Crystal & Symmetry & Case & Functional & Result \\
\hline
PbSrTi2O6 & Fm-3m & - & DFT (PBEsol) & volume 11.9 Å³ per atom \\
Ru$_{5}$PdGe$_{2}$Si & Amm2 & P = 3 GPa & DFT (PBEsol) & volume 13.8 Å³ per atom \\
HfSiC$_{2}$ & R3m & P = 3 GPa & HSE06@PBE & calculated energy gap 2.06 eV \\
Ba$_{2}$Sr$_{2}$Co$_{3}$F$_{14}$ & P-62m & - & PBE+U & largest atomic spin magnetic moment 2.770 μ_B \\
Cu2InAlO4 & P-3m1 & - & SCAN & electron effective mass 0.55 m_e \\
ZrSSe & P3m1 & - & PBE+D3(BJ) & elastic stiffness c44 12.89 GPa; Poisson's ratio from the Hill-averaged bulk and shear moduli 0.216 \\
AlGa$_{5}$Se$_{6}$ & - & 2D slab, biaxial in-plane strain ε = +0.75% & DFT (PBE) & average nearest-neighbor distance ⟨d$_{NN}$⟩ 2.482 Å; out-of-plane distance between the outermost atoms 4.822 Å; minimum distance from Ga to its nearest neighbors 2.481 Å; distance from gallium to the furthest atom in its first coordination sphere 2.530 Å \\
Hf5C2N3 & C2/m & - & MACE-MPA-0 (machine-learned potential) & lowest optical phonon frequency at Γ (imaginary shown as negative) 107.3 1/cm \\